First-principles data

| Compound | System | Theory | Remark | Harmonic wavenumber [cm-1] |
|---|---|---|---|---|
| low-cristobalite SiO₂(101) (single-silanol coverage: 4.9 nm⁻²) | band of the bend of OH bonded to Si (the highest in wavenumber of 3 such; one mode per cell) at the reacting site after the step Hf-O-H* + ZnEt2 → Hf-O-ZnEt* + C2H6 (earlier: HfCl4 binds at O-H and loses Cl as HCl, then H2O replaces the grafted group's Cl with OH, releasing HCl (three times)), 1.6 nm² cell | rev-vdW-DF2 | such values missed their lab check in r2SCAN+rVV10; the product may have lower forms | 1048 |